Simulation summary

| Crystal | Space group | experimental value | Theory | Result |
|---|---|---|---|---|
| Ta2C | P-3m1 | - | DFT (PBEsol) | net spin moment 0.00 Bohr magnetons per atom |
| reidite (ZrSiO4) | I41/a | ZrSiO4 (amorphous): band gap 6.0 eV | DD-RSH-CAM with spin-orbit coupling | theoretical electronic band gap 7.30 eV |
| CuMg3AlTe5 | P3m1 | - | r2SCAN+rVV10 | bulk modulus B_0 53 GPa |
| B₉Cr₂P₁₃ | Amm2 | - | DFT (r2SCAN) | density 3.38 g/cm3; decomposition energy ΔE_d (compound minus competing phases) 77 meV/atom; E_coh 4.84 eV atom⁻¹ |
| BeN₄Si₂Zn | P2₁ | - | DFT (r2SCAN) | formation energy from the elements -1.14 eV atom⁻¹ |
| Co₅Ti | P4/mmm | - | DFT (r2SCAN) | bulk modulus B_0 204 GPa |
| Ga₂La₂Sb | R3̄m | - | DFT (r2SCAN) | net spin moment 0.00 Bohr magnetons per atom |
| BiCa₂I | R3̄m | - | r2SCAN+rVV10 | mean atomic volume 35.1 Å^3/atom |